DFT results

When As at the Σ3 (110) twist grain boundary in bcc Mo (one solute atom per 0.84 nm²) is calculated with r2SCAN meta-GGA (remark: not checked against measurements), the free-surface segregation energy from a substitutional site in bulk Mo (negative if bound) (solute at its most stable site on either fracture surface) is -2.69 eV.